First-principles data

At the r2SCAN+D3(BJ) level, tetragonal TiNbCN (P4/mmm) shows a ΔEf of -1.30 eV/atom.
At the PBEsol level, Ta2NbCN2 (P3m1) shows a ΔEf of -1.00 eV/atom.
According to SevenNet-l3i5 (machine-learned potential), AgAl (P-3m1) has a ΔEf of -0.03 eV/atom.
According to PBEsol, B2 TaW has a ΔEf of -0.10 eV/atom.
At the PBEsol level, tetragonal InB2N2P (I-4m2) shows a ΔEf of -0.08 eV/atom.
At the PBEsol level, tetragonal B3N2As (I-4m2) shows a ΔEf of -0.30 eV/atom.
According to r2SCAN, rock-salt LaS (Fm-3m) has a ΔEf of -2.46 eV/atom. In the lab, it shows a formation enthalpy of -109 kcal/mol (298 K).
According to LDA, trigonal TiHfCP (P3m1) (remark: doubtful: it includes the strain energy of another functional's geometry) has a ΔEf of -0.90 eV/atom.
According to PW91, cubic Fe3Ag (Pm-3m) (remark: doubtful: it includes the strain energy of another functional's geometry) has a ΔEf of 0.36 eV/atom.
According to PBE+D3, Ca3MgO4 (Pm-3m) has a ΔEf of -2.87 eV/atom.
According to PBEsol, cubic YGa6 (Pm-3m) has a ΔEf of 0.48 eV/atom.
At the LDA level, hexagonal Ta2VN3 (P-6m2) (remark: doubtful: it includes the strain energy of another functional's geometry) shows a ΔEf of -1.52 eV/atom.
At the PBEsol level, LaAlO3 (P-6m2) shows a ΔEf of -2.75 eV/atom. As measured, LaAlO3 (perovskite, R-3c) has a formation enthalpy of -1801.6 kJ/mol (298 K).
According to r2SCAN+rVV10, trigonal ZrTi2C3 (P-3m1) (remark: doubtful: it includes the strain energy of another functional's geometry) has a ΔEf of -1.00 eV/atom.
According to LDA, trigonal HfTaC (P3m1) has a ΔEf of -0.63 eV/atom.
At the PBE level, HfZr3N4 (I4/mmm) shows a ΔEf of -1.76 eV/atom.
According to PBEsol, trigonal ScLiS2 (P3m1) has a ΔEf of -1.80 eV/atom.
At the TPSS level, tetragonal yttrium orthovanadate (YVO4) (I4_1/amd) (remark: doubtful: it includes the strain energy of another functional's geometry) shows a ΔEf of -3.03 eV/atom.
According to PBEsol, trigonal TaSiC2 (P3m1) has a ΔEf of 0.10 eV/atom.
According to PBEsol, trigonal Cs3Br2Cl (P-3m1) has a ΔEf of -1.92 eV/atom.
At the revPBE level, trigonal HfMoC (P3m1) shows a ΔEf of -0.47 eV/atom.
At the PBEsol+D3 level, rhombohedral AlBNAs (R3m) shows a ΔEf of -0.62 eV/atom.
According to PBEsol, tetragonal TiMoC (I4_1md) has a ΔEf of -0.45 eV/atom.
At the PBEsol level, trigonal BaCd2P2 (P-3m1) shows a ΔEf of -0.61 eV/atom.